Formula  Theory  Remark  Segregation energy relative to the same defect in bulk RhAl (negative = favourable) [eV]
Rh self-interstitial diffusion along the Σ3 (112)[1-10] symmetric tilt GB in CsCl-type RhAl  DFT-PBEsol  not checked against measurements  -2.24